formula & system & theory & ΔE$_{sub}$ [eV] \\
\hline
stannite Cu$_{2}$HgGeS$_{4}$ & cobalt on the germanium site, site fraction 1/5 & PET-OMat-S+D3(BJ) (machine-learned potential) & 0.8 \\